DFT results

- interstitial N at the coincidence interface of B20 CoSi(001) with N-terminated TiN(111), one solute atom per 1.15 nm², matched at 6:15 surface cells, rotated by 0°, TiN strained by 1.5% and -2.4%: RPBE (remark: not checked against measurements; an idealized interface, with no sites tried inside the TiN; the host has moments that may be an artifact; the interface was relaxed in a higher electronic state) lowest segregation energy relative to an interstitial site in bulk CoSi (negative = favored) -2.84 eV